DFT results

When amorphous germanium-silicon-arsenic-sulfur (7 at.% Ge, 12 at.% Si, 18 at.% As and 63 at.% S) is calculated with a learned potential, the specific mass is 2.347 g/cm^3, the number density of atoms is 33.54 atoms/nm³ and the average coordination number is 2.567.
We ran r2SCAN+rVV10 on amorphous Si81Ca19 oxynitride with 77% N (remark: a learned potential made the glass) and found that its gravimetric density is 2.958 g/cm^3, its tensile modulus is 175 GPa, its mean coordination of the cations is 4.45, its average bond distance is 1.943 Å and its per-atom formation energy is -1.58 eV atom⁻¹.
We ran r2SCAN+rVV10 on amorphous Si61Mg39 oxide (remark: a learned potential made the glass) and found that its gravimetric density is 2.616 g/cm^3, its tensile modulus is 79.8 GPa, its mean coordination of the cations is 4.26, its average bond distance is 1.792 Å and its per-atom formation energy is -2.97 eV atom⁻¹.
We ran r2SCAN+rVV10 on amorphous Hf95Nb5 oxide (remark: a learned potential made the glass) and found that its gravimetric density is 9.376 g/cm^3, its tensile modulus is 163 GPa, its mean coordination of the cations is 6.58, its average bond distance is 2.110 Å and its per-atom formation energy is -3.69 eV atom⁻¹.
When amorphous Sb22Si16Te62 is calculated with r2SCAN+rVV10 (remark: a learned potential made the glass), the gravimetric density is 5.138 g/cm^3, the tensile modulus is 17.8 GPa, the average coordination number is 2.63, the average bond distance is 2.714 Å and the per-atom formation energy is 0.00895 eV atom⁻¹.
We ran r²SCAN on amorphous Co57P24Si19 (remark: a learned potential made the glass) and found that its gravimetric density is 6.850 g/cm^3, its average coordination number is 10.3, its average bond distance is 2.435 Å and its per-atom formation energy is -0.254 eV atom⁻¹.
When amorphous antimony-tellurium-selenium (21 at.% Sb, 25 at.% Te and 54 at.% Se) is calculated with r2SCAN+rVV10 (remark: a learned potential made the glass), the gravimetric density is 5.206 g/cm^3, the tensile modulus is 18.9 GPa, the average bond distance is 2.638 Å and the per-atom formation energy is -0.0415 eV atom⁻¹.
When amorphous Ni52Ir39Ta9 is calculated with r²SCAN (remark: a learned potential made the glass), the gravimetric density is 15.66 g/cm^3, the average coordination number is 11.9, the average bond distance is 2.603 Å and the per-atom formation energy is -0.00993 eV atom⁻¹.
We ran r²SCAN on amorphous Co69P16B15 (remark: a learned potential made the glass) and found that its gravimetric density is 7.821 g/cm^3, its average coordination number is 11.5, its average bond distance is 2.401 Å and its per-atom formation energy is -0.114 eV atom⁻¹.
When amorphous germanium-silicon-antimony-selenium-sulfur (31 at.% Ge, 15 at.% Si, 14 at.% Sb, 20.4 at.% Se and 19.6 at.% S) is calculated with a learned potential, the specific mass is 3.871 g/cm^3, the number density of atoms is 35.23 atoms/nm³ and the average coordination number is 3.107.
We ran r2SCAN+rVV10 on amorphous Y₃₀.₁Hf₁₂.₃O₃₃.₄N₂₄.₂ (remark: a learned potential made the glass) and found that its gravimetric density is 6.478 g/cm^3, its tensile modulus is 127 GPa, its mean coordination of the cations is 5.62, its average bond distance is 2.260 Å and its per-atom formation energy is -2.89 eV atom⁻¹.
When amorphous Ta-Zr-Nb-O (cation ratio Ta:Zr:Nb = 72:23:5) is calculated with r2SCAN+rVV10 (remark: a learned potential made the glass), the gravimetric density is 6.881 g/cm^3, the tensile modulus is 89.6 GPa, the mean coordination of the cations is 5.83, the average bond distance is 2.011 Å and the per-atom formation energy is -3.13 eV atom⁻¹.
We ran r2SCAN+rVV10 on amorphous Hf-Al-Zr-O (cation ratio Hf:Al:Zr = 58:36:6) (remark: a learned potential made the glass) and found that its gravimetric density is 7.374 g/cm^3, its tensile modulus is 159 GPa, its mean coordination of the cations is 5.80, its average bond distance is 2.022 Å and its per-atom formation energy is -3.55 eV atom⁻¹.
When amorphous Y88Al12 oxide is calculated with r2SCAN+rVV10 (remark: a learned potential made the glass), the gravimetric density is 4.885 g/cm^3, the tensile modulus is 112 GPa, the mean coordination of the cations is 5.91, the average bond distance is 2.237 Å and the per-atom formation energy is -3.74 eV atom⁻¹.
We ran r2SCAN+rVV10 on amorphous Ti85Nb15 oxide (remark: a learned potential made the glass) and found that its gravimetric density is 4.113 g/cm^3, its tensile modulus is 123 GPa, its mean coordination of the cations is 5.69, its average bond distance is 1.948 Å and its per-atom formation energy is -3.21 eV atom⁻¹.
When amorphous Al-B-Ba-Si-O (cation ratio Al:B:Ba:Si = 51:22:16:11) is calculated with r2SCAN+rVV10 (remark: a learned potential made the glass), the gravimetric density is 3.214 g/cm^3, the tensile modulus is 72.4 GPa, the mean coordination of the cations is 4.58, the average bond distance is 2.002 Å and the per-atom formation energy is -3.09 eV atom⁻¹.
We ran r²SCAN on amorphous iron-silicon-boron (56 at.% Fe, 14 at.% Si and 30 at.% B) (remark: a learned potential made the glass) and found that its gravimetric density is 6.517 g/cm^3, its average coordination number is 11.4, its average bond distance is 2.388 Å and its per-atom formation energy is -0.0310 eV atom⁻¹.
When amorphous La-Zr-Hf-Ti-O (cation ratio La:Zr:Hf:Ti = 50:21:18:11) is calculated with r2SCAN+rVV10 (remark: a learned potential made the glass), the gravimetric density is 6.406 g/cm^3, the tensile modulus is 103 GPa, the mean coordination of the cations is 6.57, the average bond distance is 2.306 Å and the per-atom formation energy is -3.72 eV atom⁻¹.
When amorphous germanium-selenium-sulfur (37 at.% Ge, 26 at.% Se and 37 at.% S) is calculated with r2SCAN+rVV10 (remark: a learned potential made the glass), the gravimetric density is 3.642 g/cm^3, the tensile modulus is 23.7 GPa, the average coordination number is 2.70, the average bond distance is 2.310 Å and the per-atom formation energy is -0.240 eV atom⁻¹.
When amorphous Hf39Zr36La25 oxynitride with 40% N is calculated with r2SCAN+rVV10 (remark: a learned potential made the glass), the gravimetric density is 7.294 g/cm^3, the tensile modulus is 130 GPa, the mean coordination of the cations is 5.99, the average bond distance is 2.245 Å and the per-atom formation energy is -2.88 eV atom⁻¹.
We ran r2SCAN+rVV10 on amorphous Ge26Se43Te31 (remark: a learned potential made the glass) and found that its gravimetric density is 4.660 g/cm^3, its tensile modulus is 16.7 GPa, its average coordination number is 2.54, its average bond distance is 2.490 Å and its per-atom formation energy is -0.0928 eV atom⁻¹.
When amorphous Sn-In-Ga-Si-O (cation ratio Sn:In:Ga:Si = 29:28:26:17) is calculated with r2SCAN+rVV10 (remark: a learned potential made the glass), the gravimetric density is 5.500 g/cm^3, the tensile modulus is 96.0 GPa, the mean coordination of the cations is 5.05, the average bond distance is 1.990 Å and the per-atom formation energy is -2.02 eV atom⁻¹.
We ran r²SCAN on titanium-aluminum-zirconium glass (59 at.% Ti, 29 at.% Al and 12 at.% Zr) (remark: a learned potential made the glass) and found that its gravimetric density is 4.434 g/cm^3, its average coordination number is 12.1, its average bond distance is 2.913 Å and its per-atom formation energy is -0.133 eV atom⁻¹.
We ran r2SCAN+rVV10 on amorphous Ta73Hf27 oxide (remark: a learned potential made the glass) and found that its gravimetric density is 8.050 g/cm^3, its tensile modulus is 108 GPa, its mean coordination of the cations is 5.91, its average bond distance is 2.006 Å and its per-atom formation energy is -3.19 eV atom⁻¹.
When cobalt-tantalum-iron-boron glass (60 at.% Co, 17 at.% Ta, 15 at.% Fe and 8 at.% B) is calculated with r²SCAN (remark: a learned potential made the glass), the gravimetric density is 10.61 g/cm^3, the average coordination number is 12.4, the average bond distance is 2.553 Å and the per-atom formation energy is 0.0419 eV atom⁻¹.
When amorphous Ti38Pb27Nb20Ta15 oxide is calculated with r2SCAN+rVV10 (remark: a learned potential made the glass), the gravimetric density is 6.202 g/cm^3, the tensile modulus is 71.7 GPa, the mean coordination of the cations is 5.82, the average bond distance is 2.141 Å and the per-atom formation energy is -2.80 eV atom⁻¹.
We ran r2SCAN+rVV10 on amorphous Hf-Zn-Te-O (cation ratio Hf:Zn:Te = 28:14:58) (remark: a learned potential made the glass) and found that its gravimetric density is 6.256 g/cm^3, its tensile modulus is 61.1 GPa, its mean coordination of the cations is 4.63, its average bond distance is 2.009 Å and its per-atom formation energy is -1.91 eV atom⁻¹.
We ran r2SCAN+rVV10 on amorphous Al-Y-Si-O (cation ratio Al:Y:Si = 48:31:21) (remark: a learned potential made the glass) and found that its gravimetric density is 3.652 g/cm^3, its tensile modulus is 102 GPa, its mean coordination of the cations is 4.93, its average bond distance is 1.973 Å and its per-atom formation energy is -3.37 eV atom⁻¹.
When amorphous silver-arsenic-selenium (24 at.% Ag, 25 at.% As and 51 at.% Se) is calculated with r2SCAN+rVV10 (remark: a learned potential made the glass), the gravimetric density is 5.715 g/cm^3, the tensile modulus is 26.8 GPa, the average coordination number is 3.65, the average bond distance is 2.609 Å and the per-atom formation energy is -0.0440 eV atom⁻¹.
When amorphous Al₃₄.₄Hf₉.₁O₃₀N₂₆.₆ is calculated with r2SCAN+rVV10 (remark: a learned potential made the glass), the gravimetric density is 4.857 g/cm^3, the tensile modulus is 173 GPa, the mean coordination of the cations is 4.47, the average bond distance is 1.920 Å and the per-atom formation energy is -2.36 eV atom⁻¹.
When amorphous Hf-Ba-Ti-O (cation ratio Hf:Ba:Ti = 48:40:12) is calculated with r2SCAN+rVV10 (remark: a learned potential made the glass), the gravimetric density is 6.860 g/cm^3, the tensile modulus is 77.2 GPa, the mean coordination of the cations is 6.38, the average bond distance is 2.392 Å and the per-atom formation energy is -3.52 eV atom⁻¹.
We ran r²SCAN on iron-nickel-niobium glass (64 at.% Fe, 24 at.% Ni and 12 at.% Nb) (remark: a learned potential made the glass) and found that its gravimetric density is 8.152 g/cm^3, its average coordination number is 12.6, its average bond distance is 2.617 Å and its per-atom formation energy is 0.0798 eV atom⁻¹.